Computed values

AM05 predicts that a (001) slab of cubic vanadium zinc nitride V₃Zn₂N [P4₁32] (thickness t = 6.5 Å) has an E_vac − EF of 3.39 eV.

hybrid DFT (HSE06) gives a (001) film of LaPdIn₂ intermetallic (thickness ≈ 11 Å) a calculated band-gap energy of 0.00 eV.

DFT (PBEsol) gives the Mgᵢ× defect in tetragonal magnesium scandium ruthenium carbide MgSc₂RuC [P4/mmm] (30-atom supercell, referenced to the pure elements) an energy of formation of 5.82 eV.

optB88-vdW predicts that the Co_Fe defect in tetragonal V₅MoFe₂ intermetallic [I4/mmm] (x_Co = 25%) has a D(E) averaged from about 0.4 eV below to about 0.4 eV above EF of 0.995 states/eV per atom, an electron spin polarization in an energy window around EF of 5.03 %, a cell spin magnetic moment of 0.750 Bohr magnetons and a largest local magnetic moment (spin contribution) of 0.612 Bohr magnetons.